Computed values

1. Ga$_2$AsP(100) [P$\bar{4}$m2] [zincblende (110)] grown on BaF$_2$(111) [Fm$\bar{3}$m]: r2SCAN+rVV10 with HSE06 band edges valence band step from BaF$_2$ to Ga$_2$AsP 5.46 eV, conduction band step from BaF$_2$ to Ga$_2$AsP -1.61 eV